Simulation summary

Compound  Space group  System  Method  Work function [eV]
3R-niobium disulfide  R3m  isolated sheet, 2 layers  rev-vdW-DF2  6.30